Calculated properties

| Compound | System | Functional | Shortest bond length Co-Si [Å] | Longest bond length Co-Si [Å] | Bond length Co-Hf (to the adsorbate) [Å] |
|---|---|---|---|---|---|
| clean Si-Co-Si trilayer-terminated CoSi2(111) | surface Co atom (bonded to 7 Si, and to Hf of the adsorbate; 0.6 Å below the adsorbate-free surface's top heavy atom; one of 3 alike) beside intact adsorbed Hf(NMe2)4, at a coverage of 0.91/nm² | r2SCAN+rVV10 | 2.26 | 2.34 | 3.20 |